crystal	case	theory	remark	result
clean Si-Co-Si trilayer-terminated CoSi₂(111)	Mo atom (bonded to O and 4 Cl, and to Si and Co of the surface) of intact adsorbed MoOCl4, coverage 0.91 per nm²	RPBE ΔSCF on r2SCAN+rVV10 geometries	not checked against measurements; partly dissociated, with a bond stretched by over 18%; at best metastable, as a reacted form is lower; about the mean of a spin-split line; less sure for a transition metal in a compound	EB(Mo 3d5/2) + φ(adsorbate-free surface) − EB(Mo 3d5/2 of gaseous MoOCl₄, site bonded to O and 4 Cl) -6.11 eV
a shorted capacitor of polar (Pca21) Hf0.5Zr0.5O2 (001) between N-ended TiN(111) electrodes	8 cation planes thick, ordered alloy, rock-salt TiN strained to fit the film, abrupt single-domain model, polarization counted from cubic fluorite, with 1/2 O added and 1/2 H added for each outermost cation at its top interface, polarized away from the top interface, at the interface that the polarization points away from	r2SCAN+rVV10	not checked against measurements; an electrode reconstructed; the film reconstructed here	max. height of film O above the film's terminating cation layer 1.42 angstrom
amorphous GaZnO_x (Ga/Zn = 5/1)	O atom (bonded to 3 Ga; 2.81 Å from the defect) at interstitial H (charge -1; as H on metal; nearest metals Ga at 1.5 Å, Ga at 2.5 Å, Ga at 2.8 Å, Ga at 2.9 Å and Ga at 2.9 Å)	HSE06 on r2SCAN geometries	such values missed their lab check; a learned potential made the glass; usually not the lowest form at this charge; includes a lasting rearrangement of the glass	nuclear quadrupole coupling constant C_Q of ¹⁷O 5.90 MHz
V_O filled by one H in amorphous In-Al-O, In:Al = 2:1	mean over sites	HSE06 (relaxed in HSE06)	a learned potential made the glass; not checked against measurements; leaves out levels buried in the valence band, so may be too shallow; some of its traps are shallow in r2SCAN, and may ionise in a larger cell	occupied Kohn-Sham defect level with respect to the conduction band edge, charge -1 -1.06 eV
WOI₃* dissociation to WI₃* + O* at the (110) surface of tungsten	-	harmonic transition-state theory on r2SCAN+rVV10//rev-vdW-DF2	the same calculation in rev-vdW-DF2 missed its lab check on barriers; a bond is so stretched that an adsorbate may be little more than its pieces; further bonds break past the saddle	log10 kb (s⁻¹ per site, unit coverages) at 300 °C 4.0
interstitial oxygen near the interface of SiO₂ on Si₃N₄	0.5 Å into the amorphous SiO2 from interface 2, bonded to 2 Si at charge +2, bonded to 2 Si at charge -2	HISS	one site in one model; includes a wider rearrangement of the stack; its depth differs with its charge; the same calculation in HSE06 missed its lab check	E(0/-2) − EV, with EV of amorphous Si₃N₄ 2.01 eV
Ba/W co-doped tetragonal ZrO₂ (P42/nmc) with 6.25% Ba and 6.25% W on the cation sites	stress-free, one quasi-random Zr28Ba2W2O64 cell	PBEsol	the same calculation in r2SCAN+rVV10 missed its lab check; the tetragonal cell is distorted, and is tetragonal only on average	ΔE vs. Pca2_1 -24.0 meV per formula unit
MgZnO₂ in space group Pmc2₁ doped to 2.6×10²¹ cm⁻³ with Si on the Mg sublattice (12.5% of sites)	ordered alloy, periodic array of neutral dopants, at the undoped r2SCAN lattice, no spin-orbit coupling	HSE06 on r2SCAN geometries	this method missed its lab check; the Fermi level is uncertain	Fermi level relative to the valence band maximum 5.585 eV; blue shift of the absorption edge 1.777 eV